Calculated properties

Calculations on the gallium self-interstitial (Ga_i) in ordered In1.5Ga0.5O3 (R-3, #148) with HSE06 hybrid DFT (remark: further charges may be stable) yield a transition level above valence band (+3/+2) of 2.79 eV, a transition level below conduction band (+3/+2) of 0.21 eV, a transition level above valence band (+2/+1) of 2.90 eV, a transition level below conduction band (+2/+1) of 0.09 eV, a transition level above valence band (+1/0) of 2.97 eV and a transition level below conduction band (+1/0) of 0.02 eV. Calculations on Be vacancy in Be2Ge2AsP3 (C2) with DD-RSH-CAM yield a transition level above valence band (+2/+1) of 0.34 eV and a transition level below conduction band (+2/+1) of 1.19 eV. Calculations on a hydrogen interstitial defect (H_i) in monoclinic AlNbO4 with r2SCAN with HSE06 band edges yield a transition level above valence band (+1/0) of 3.68 eV and a transition level below conduction band (+1/0) of 1.00 eV. With r2SCAN with HSE06 band edges, we obtain for gallium at the germanium position (Ga_Ge) in Al6Ge5 (R-3c, #167) (on the 18e position, fractional coordinates 0.35, 0, 0.25) a transition level above valence band (0/-1) of 0.00 eV and a transition level below conduction band (0/-1) of 0.82 eV.